Computed values

- scheelite-type TcKO4: HSE06 theoretical minimum vertical gap between the valence and conduction bands 4.77 eV
- PbLiBO3 in P3, no. 143: r²SCAN E_f -2.08 eV per atom
- barium scandium sulfide Ba2Sc2S5 in Ima2, no. 46: r²SCAN+rVV10 net magnetic moment μ 0.00 μ_B/atom
- RbFe4Nb3O12 in P1: r²SCAN+U crystal density 4.94 g/cm³
- Na2AgC3N3 in Cm, no. 8: r²SCAN E_f -0.10 eV per atom
- intermetallic Li2AuSn in F-43m, no. 216: the RPA on formation and cohesion (on PBEsol's orbitals) (remark: from white Sn) ΔE_f^RPA -0.54 eV per atom
- intermetallic Sc2Al7 in C2/m, no. 12: PBE crystal density 2.84 g/cm³, atomisation energy per atom 3.87 eV per atom, electronic DOS g(E_F) 0.26 per eV per atom
- manganese palladium arsenide MnPdAs in F-43m, no. 216: r²SCAN+rVV10 V/N 17.5 Å3/atom
- copper chromium zirconium selenide CuCrZrSe4 in Cm, no. 8: r²SCAN+rVV10 E_f -0.97 eV per atom
- radium lanthanum bismuth oxide Ra2LaBiO6 in C2/m, no. 12: PBEsol net magnetic moment μ 0.00 μ_B/atom
- actinium gold niobium oxide AcAuNb2O7 in P4/mmm, no. 123: r²SCAN E_f -2.75 eV per atom
- SiO2 in I-42d, no. 122: DD-r²SCANH theoretical VBM–CBM gap 10.85 eV [expt.: SiO2 (phase not stated): band gap = 9.0 eV (indirect)]
- PoSe2 in C2/m: r²SCAN+D4 theoretical offset of the lowest direct gap above the band gap E_g in a free-standing single layer 0.26 eV, monolayer ionization potential 5.67 eV, ΔE_vac across an isolated layer 0.00 eV, theoretical band gap increase from bulk to freestanding monolayer 1.10 eV, net sheet magnetisation of a free-standing layer 0 μB per nm²
- Ti3Nb6Se in Cmcm: r²SCAN theoretical VBM–CBM gap 0.00 eV
- potassium gadolinium zirconium sulfide KGdZr4S6 in P-3m1, no. 164: r²SCAN E_f -1.77 eV per atom
- NiAs-type CrTe in P63/mmc: PBE highest magnetic moment on any atom 3.64 Bohr magnetons, magnetic polarization J 0.97 T, unsigned degree of spin polarisation at E_F 37 %, energy change from FM to the most stable non-FM ordering 9 meV per magnetic atom [expt.: ordered moment = 2.45 μB (NiAs type, for Cr), saturation magnetisation = 0.31 T (hexagonal pyrrhotite structure, 298 K)]